Computed values

r²SCAN+rVV10 predicts that a surface N atom (bonded to 2 H and Si, and to Hf of the adsorbate; level with the adsorbate-free surface's top heavy atom) beside intact adsorbed HfCl4 on α-cristobalite-type SiO2(101) with a surface NH2 concentration of 4.9 × 10¹⁸ m⁻² (adsorbate coverage of 0.61 per nm²) (remark: one of several forms of this termination; the surface is metastable, as it has a lower form) has an internuclear distance of the nitrogen-hydrogen bond of 1.02 angstrom, an internuclear distance of the nitrogen-silicon bond of 1.76 angstrom and a length of the N-Hf bond to the adsorbed species of 2.34 angstrom.
r²SCAN+rVV10 gives a free-standing (101) film of 6 cation layers cut from polar orthorhombic (Pca21) HfO2 (polar axis c, with 1 × (OH⁻ added on the positive face and H⁺ added on the negative face) per 36 Å² cell) (remark: not checked against measurements; the bare film is only metastable; sensitive to the arrangement of H) a change in ionization potential relative to the bare film (from the bulk VBM, averaged over both surfaces) of -0.41 eV.
PBEsol on HSE06 geometries gives a substitutional P impurity at the Si site paired with a substitutional N impurity at the O site in HfSiO4 [#141] (charge -1, spin 1/2, about C1 symmetry, nucleus: O with 1 P at 1.55 Å and 2 Hf at 2.24 Å, 2.24 Å from the atom with the most spin) (remark: this charge is never the stable one; not a gapped ground state in this method) an isotropic ¹⁷O HFCC of 5.31 MHz, an anisotropic ¹⁷O hyperfine coupling constant b (A∥ = a + 2b) of -0.51 MHz, a ¹⁷O nuclear quadrupole coupling e²Qq/h of -4.86 MHz and an atomic spin population (Voronoi partitioning) of 0.030 electrons.
PBEsol gives the band of the rock of NH2 bonded to Si (2 modes per cell) at the reacting site after the step N-H* + Si(nPr)Cl3 → N-Si(nPr)Cl2* + HCl on (0001)-oriented β-Si3N4 with 6.0 NH2 and 6.0 NH surface species per nm² (cell area 1.5 nm²) (remark: such values missed their lab check in r2SCAN+rVV10; the product may have lower forms) an intensity-weighted average harmonic wavenumber of 870 cm^-1.